When Bi4Zn2Sr2CaBa in Cm is calculated with PBEsol, the energy of formation is -0.69 eV per atom.